First-principles data

bare Ru(0001), (cyclopentadienyl)tris(dimethylamido)hafnium adsorbed on a full inhibitor layer of pivalic acid (bound by tBuCOOH → C5H9O2* + ½ H2; 3.8 per nm²), 1.57 nm² cell by r2SCAN+rVV10 (remark: not checked against measurements) -> molecular adsorption energy (negative if bound) -0.64 eV
bare W(110), Mo(CO)6 adsorbed on a full inhibitor layer of butylphosphonic acid (bound by BuPO3H2 → PC4H10O3* + ½ H2; 5.4 per nm²), 1.48 nm² cell by rev-vdW-DF2//r2SCAN+rVV10 (remark: not checked against measurements) -> molecular adsorption energy (negative if bound) -0.43 eV
amorphous Al$_{2}$O$_{3}$ with 7.2 OH/nm², bis(tert-butylimido)bis(dimethylamido)molybdenum adsorbed on a full inhibitor layer of (dimethylamino)trimethylsilane (bound by SiMe3(NMe2) + H* → SiC3H9* + C2H7N; 2.7 per nm²), less one molecule per cell,, 1.11 nm² periodic slab model by HSE06-D3(BJ)//r2SCAN+rVV10 (remark: not checked against measurements; crowded by its periodic images; one patch of a glass that a learned potential made; the slab has a lower form) -> molecular adsorption energy (negative if bound) -1.22 eV
amorphous SiO$_{2}$ with 4.1 OH/nm², (diisopropylamino)silane adsorbed, 1.45 nm² periodic slab model by rev-vdW-DF2//r2SCAN+rVV10 (remark: not checked against measurements; one patch of a glass that a learned potential made; the reference surface relaxed to a lower form; the slab has a lower form) -> molecular adsorption energy (negative if bound) -1.06 eV
clean (110) surface of molybdenum, MoCl5 adsorbed on a full inhibitor layer of imidazole (bound by imidazole → C3H3N2* + ½ H2; 5.9 per nm²), 1.54 nm² periodic slab model by rev-vdW-DF2//r2SCAN+rVV10 (remark: not checked against measurements; the adsorbed precursor is ionized, so this holds only at about one per cell) -> molecular adsorption energy (negative if bound) -3.24 eV
TiN(111), with a full layer of NH in the places of the next N, Mo(CO)6 adsorbed, 0.93 nm² cell by r2SCAN+rVV10 (remark: not checked against measurements) -> molecular adsorption energy (negative if bound) -0.46 eV
amorphous Si$_{3}$N$_{4}$, surface groups: 4.3 NH$_{2}$/nm² + 4.3 NH/nm², butylamine adsorbed, 1.16 nm² periodic slab model by r2SCAN+rVV10 (remark: not checked against measurements; one patch of a glass that a learned potential made; the slab has a lower form) -> molecular adsorption energy (negative if bound) -0.91 eV
w-CoO(0001) with a bridging OH density of 5.7 × 10¹⁴ cm⁻² (Co native oxide model), H2 adsorbed on a full inhibitor layer of acetylacetone (enol) (bound by Hacac + OH* → C5H7O2* + H2O; 2.8 per nm²), 1.40 nm² periodic slab model by optB88-vdW//r2SCAN+rVV10 (remark: r2SCAN+rVV10 missed its lab check on layers' densities and losses; this method nearly closes the oxide's gap) -> molecular adsorption energy (negative if bound) -0.14 eV
Cu2O(100) with 5.6 bridging OH per nm² (a model of copper's native oxide), carrying the product of O-H* + RuO4 → O-RuO3(OH)*, H2 adsorbed, 1.43 nm² periodic slab model by optB88-vdW//r2SCAN+rVV10 (remark: not checked against measurements; the precursor's own reaction is doubtful) -> molecular adsorption energy (negative if bound) -0.10 eV
amorphous HfO$_{2}$ with 6.7 OH/nm², HfI4 adsorbed on a full inhibitor layer of acetylacetone (enol) (bound by Hacac + OH* → C5H7O2* + H2O; 3.3 per nm²), 1.19 nm² periodic slab model by ωB97M-V//r2SCAN+rVV10 (remark: not checked against measurements; one patch of a glass that a learned potential made; the adsorbed precursor has a lower state, perhaps behind a barrier) -> molecular adsorption energy (negative if bound) -0.67 eV
AlN(0001), with NH2 on three in four of the top Al atoms and NH3 on the rest, (ethylcyclopentadienyl)(pyrrolyl)ruthenium adsorbed, 1.00 nm² cell by HSE06-D3(BJ)//r2SCAN+rVV10 (remark: not checked against measurements; the polar slab has an unscreened field) -> molecular adsorption energy (negative if bound) -0.84 eV
clean (111) surface of copper, (cyclopentadienyl)tris(dimethylamido)hafnium adsorbed on a full inhibitor layer of trichloro(propyl)silane (bound by Si(nPr)Cl3 → SiC3H7Cl2* + Cl*; 2.0 per nm²), 1.48 nm² periodic slab model by optB88-vdW//r2SCAN+rVV10 (remark: not checked against measurements) -> molecular adsorption energy (negative if bound) -1.06 eV